reaction IrO(MeCp)* → Ir(MeCp)* + O* on Ir(111) by harmonic transition-state theory on optB88-vdW//rev-vdW-DF2 (remark: the same calculation in rev-vdW-DF2 missed its lab check on barriers) => log10 of the forward rate constant in s⁻¹ at 200 °C 9.2, log10 of the forward rate constant in s⁻¹ at 300 °C 10.1, log10 of the forward rate constant in s⁻¹ at 400 °C 10.7, log₁₀(k_−1/s⁻¹), reverse step, per site with θ = 1 for each reacting adsorbate, T = 300 °C 6.0
strontium-doped tetragonal ZrO2 (space group P42/nmc) with Sr on 6.25% of its cation sites and compensating vacancies on 3.12% of its O sites, no applied stress, one SQS realization with cell contents Zr30Sr2O62 by r²SCAN (remark: the same calculation in r2SCAN+rVV10 missed its lab check; functionals disagree widely) => average low-frequency dielectric constant at constant strain 70.9, lowest principal low-frequency permittivity at constant strain, electronic plus ionic 24.4, intermediate principal component of the static permittivity tensor (clamped) 55.3, maximum principal value of the clamped static dielectric tensor (constant strain) 132.9